First-principles data

crystal; theory; remark; result
isolated Zr(ads) at step B (triangular microfacet) of Pd(111); transition-state theory on PBEsol; "the same calculation in r2SCAN+rVV10 missed its lab check on barriers; the adatom is metastable, as it's lower once it enters or rearranges the surface; the program warned about an electronic state"; "rate constant k(25 °C) per path for hops along the step's lower edge 520000 s⁻¹; rate constant k(100 °C) per path for hops along the step's lower edge 1.1e+07 s⁻¹; rate constant k(250 °C) per path for hops along the step's lower edge 3.5e+08 s⁻¹; rate constant k(400 °C) per path for hops along the step's lower edge 2.4e+09 s⁻¹"
isolated Rh(ads) at step B (triangular microfacet) of Au(111); transition-state theory on PBEsol with r2SCAN+rVV10's prefactor; "the same calculation in r2SCAN+rVV10 missed its lab check on barriers; the adatom is metastable, as it's lower once it enters or rearranges the surface; functionals disagree on its spin"; "rate constant k(25 °C) per path for hops along the step's lower edge 160 s⁻¹; rate constant k(100 °C) per path for hops along the step's lower edge 18000 s⁻¹; rate constant k(250 °C) per path for hops along the step's lower edge 3.8e+06 s⁻¹; rate constant k(400 °C) per path for hops along the step's lower edge 7.4e+07 s⁻¹"
single Ta adatom at a close-packed step of fcc Co(100); transition-state theory on RPBE; "the same calculation in r2SCAN+rVV10 missed its lab check on barriers; the adatom is metastable, as it's lower once it enters or rearranges the surface"; "rate constant k(25 °C) per path for hops along the step's lower edge 1.9e+07 s⁻¹; rate constant k(100 °C) per path for hops along the step's lower edge 1.9e+08 s⁻¹; rate constant k(250 °C) per path for hops along the step's lower edge 2.5e+09 s⁻¹; rate constant k(400 °C) per path for hops along the step's lower edge 1.1e+10 s⁻¹"
a single Zr adatom at a close-packed step of Rh(100); transition-state theory on RPBE with PBEsol's prefactor; the same calculation in r2SCAN+rVV10 missed its lab check on barriers; "rate constant k(25 °C) per path for hops along the step's lower edge 3000 s⁻¹; rate constant k(100 °C) per path for hops along the step's lower edge 200000 s⁻¹; rate constant k(250 °C) per path for hops along the step's lower edge 2.4e+07 s⁻¹; rate constant k(400 °C) per path for hops along the step's lower edge 3.4e+08 s⁻¹"
isolated In adatom at the A step of stepped Ag(111) (square microfacet); transition-state theory on RPBE with r2SCAN+rVV10's prefactor; "the same calculation in r2SCAN+rVV10 missed its lab check on barriers; only a scale, as the barrier is under 3 kT"; rate constant k(400 °C) per path for hops along the step's lower edge 1.6e+11 s⁻¹
isolated Pd adatom at the A step of stepped Cu(111) (square microfacet); transition-state theory on RPBE with r2SCAN+rVV10's prefactor; the same calculation in r2SCAN+rVV10 missed its lab check on barriers; "rate constant k(25 °C) per path for hops along the step's lower edge 5.4e+06 s⁻¹; rate constant k(100 °C) per path for hops along the step's lower edge 7.7e+07 s⁻¹; rate constant k(250 °C) per path for hops along the step's lower edge 1.6e+09 s⁻¹; rate constant k(400 °C) per path for hops along the step's lower edge 8.7e+09 s⁻¹"
isolated Ir(ads) at step B (triangular microfacet) of Os(0001); transition-state theory on r2SCAN+rVV10; this method missed its lab check on barriers; "rate constant k(25 °C) per path for hops along the step's lower edge 0.0020 s⁻¹; rate constant k(100 °C) per path for hops along the step's lower edge 1.7 s⁻¹; rate constant k(250 °C) per path for hops along the step's lower edge 3600 s⁻¹; rate constant k(400 °C) per path for hops along the step's lower edge 250000 s⁻¹"
a single Zr adatom at an A step (with a square microfacet) of Ti(0001); transition-state theory on PBEsol; "the same calculation in r2SCAN+rVV10 missed its lab check on barriers; the program warned about an electronic state"; "rate constant k(25 °C) per path for hops along the step's lower edge 3.1e+06 s⁻¹; rate constant k(100 °C) per path for hops along the step's lower edge 4.6e+07 s⁻¹; rate constant k(250 °C) per path for hops along the step's lower edge 1e+09 s⁻¹; rate constant k(400 °C) per path for hops along the step's lower edge 5.8e+09 s⁻¹"
single hafnium adatom at a close-packed step of Ta(110); transition-state theory on RPBE with PBEsol's prefactor; the same calculation in r2SCAN+rVV10 missed its lab check on barriers; "rate constant k(25 °C) per path for hops along the step's lower edge 1.1e+06 s⁻¹; rate constant k(100 °C) per path for hops along the step's lower edge 1.9e+07 s⁻¹; rate constant k(250 °C) per path for hops along the step's lower edge 5e+08 s⁻¹; rate constant k(400 °C) per path for hops along the step's lower edge 3e+09 s⁻¹"
isolated Ru(ads) at step B (triangular microfacet) of Re(0001); transition-state theory on r2SCAN+rVV10; this method missed its lab check on barriers; "rate constant k(25 °C) per path for hops along the step's lower edge 17000 s⁻¹; rate constant k(100 °C) per path for hops along the step's lower edge 680000 s⁻¹; rate constant k(250 °C) per path for hops along the step's lower edge 4.5e+07 s⁻¹; rate constant k(400 °C) per path for hops along the step's lower edge 4.7e+08 s⁻¹"
single Al adatom at a B-type step on Al(111) with Ti in every other edge site; transition-state theory on PBEsol; "the same calculation in r2SCAN+rVV10 missed its lab check on barriers; the added element's arrangement is assumed; the prefactor is assumed, and may be tenfold off"; "rate constant k(25 °C) per path for hops along the step's lower edge 1.8e+06 s⁻¹; rate constant k(100 °C) per path for hops along the step's lower edge 3.1e+07 s⁻¹; rate constant k(250 °C) per path for hops along the step's lower edge 8.3e+08 s⁻¹; rate constant k(400 °C) per path for hops along the step's lower edge 5.1e+09 s⁻¹"
a single Au adatom at a B step (with a triangular microfacet) of Zr(0001); transition-state theory on r2SCAN+rVV10 with PBEsol's prefactor; "this method missed its lab check on barriers; the slab's magnetism may be an artefact"; "rate constant k(25 °C) per path for hops along the step's lower edge 1.5e+06 s⁻¹; rate constant k(100 °C) per path for hops along the step's lower edge 2.2e+07 s⁻¹; rate constant k(250 °C) per path for hops along the step's lower edge 4.8e+08 s⁻¹; rate constant k(400 °C) per path for hops along the step's lower edge 2.6e+09 s⁻¹"
isolated Ti(ads) at step B (triangular microfacet) of Mg(0001); transition-state theory on RPBE with r2SCAN+rVV10's prefactor; "the same calculation in r2SCAN+rVV10 missed its lab check on barriers; the adatom is metastable, as it's lower once it enters or rearranges the surface; only a scale, as the barrier is under 3 kT"; rate constant k(400 °C) per path for hops along the step's lower edge 1.7e+11 s⁻¹
isolated Rh adatom at the A step of stepped Pt(111) (square microfacet); transition-state theory on PBEsol; "the same calculation in r2SCAN+rVV10 missed its lab check on barriers; functionals disagree on its spin"; "rate constant k(25 °C) per path for hops along the step's lower edge 0.00077 s⁻¹; rate constant k(100 °C) per path for hops along the step's lower edge 1.2 s⁻¹; rate constant k(250 °C) per path for hops along the step's lower edge 5000 s⁻¹; rate constant k(400 °C) per path for hops along the step's lower edge 510000 s⁻¹"
isolated Hf adatom at the A step of stepped Ru(0001) (square microfacet); transition-state theory on r2SCAN+rVV10 with PBEsol's prefactor; "this method missed its lab check on barriers; the slab's magnetism may be an artefact"; "rate constant k(25 °C) per path for hops along the step's lower edge 32 s⁻¹; rate constant k(100 °C) per path for hops along the step's lower edge 4900 s⁻¹; rate constant k(250 °C) per path for hops along the step's lower edge 1.5e+06 s⁻¹; rate constant k(400 °C) per path for hops along the step's lower edge 3.5e+07 s⁻¹"
a single Pt adatom at an A step (with a square microfacet) of Zn(0001); transition-state theory on RPBE; "the same calculation in r2SCAN+rVV10 missed its lab check on barriers; the adatom is metastable, as it's lower once it enters or rearranges the surface; probably depends on the cell's size; the prefactor is assumed, and may be tenfold off; only a scale, as the barrier is under 3 kT"; "rate constant k(250 °C) per path for hops along the step's lower edge 1e+12 s⁻¹; rate constant k(400 °C) per path for hops along the step's lower edge 2.2e+12 s⁻¹"